DFT results

Task: estimate the RPBE at r2SCAN's lattice result for Sn on Si's site next to interstitial N in diamond cubic Si [Fd-3m] (charge 0, Cs symmetry, local vibrational mode: the 2nd highest of 3).
Answer: harmonic vibrational frequency (64-site supercell, single k-point) 753 1/cm